Within r2SCAN+rVV10, the N2H8PaF7 (100) surface in P2_1/c, no. 14 (top layer H, then a half-occupied layer of H2F2 and N) is found to have a mean in-plane tensile surface stress of 0.0 N/m.